Computed values

Q: What does r2SCAN meta-GGA give for Ni5AuSe8 (F-43m)?
A: The density of states at the Fermi level is 0.54 per eV per atom.

Task: estimate the r2SCAN meta-GGA result for CdCaGe (P$\bar{6}$2m).
Answer: density of states at the Fermi level 0.043 per eV per atom

Q: What does r2SCAN meta-GGA give for Hg$_3$YCs$_2$F$_{12}$ (R$\bar{3}$m)?
A: The density of states at the Fermi level is 0.19 per eV per atom.

Q: What does r2SCAN meta-GGA give for MgY$_2$LaN (P4/mmm)?
A: The density of states at the Fermi level is 0.74 per eV per atom.